DFT results

Formula, Case, Theory, Minimum N-Ta distance from the solute [angstrom], net Bader charge of the N solute [e], Voronoi atomic volume of segregated N [Å³]
N impurity at the Sigma 3 (112) symmetric tilt boundary about [1-10] in bcc Ta, "solute at its minimum-energy site, area per solute 0.80 nm²", DFT-r2SCAN, 2.05, -1.84, 10.0